crystal & symmetry & method & remark & hole eff. mass (directional harmonic avg.) [m_0] \\
\hline
C$_{3}$H$_{12}$AlN & R3m & DFT (LDA) & doubtful & 3.131 \\